Simulation summary

We ran LDA on FeCl2 (space group C2/m) (remark: not the ground state) and found that its largest on-site spin moment is 3.401 μB. When FeCl2 (hexagonal, R-3m) is measured, the ordered moment is 4.4 μB (for Fe, neutron diffraction).

We ran r2SCAN on Cs2V4O9 (space group P4_2/m) and found that its largest on-site spin moment is 1.050 μB.